PET-OMat-S (machine-learned potential) run on GaIr2Ti in I4/mmm finished: elastic stiffness coefficient c44 = 95.95 GPa, Hill-averaged Poisson ratio = 0.329, v_L (polycrystal) = 4.898 km/s, polycrystalline transverse sound velocity = 2.473 km/s, Debye temperature from elastic constants = 337.5 K
PET-OMat-S (machine-learned potential) run on Zn4Pd5Pt4 in I4/m finished: elastic stiffness coefficient c44 = 70.93 GPa, Hill-averaged Poisson ratio = 0.364, v_L (polycrystal) = 4.155 km/s, polycrystalline transverse sound velocity = 1.923 km/s, Debye temperature from elastic constants = 262.0 K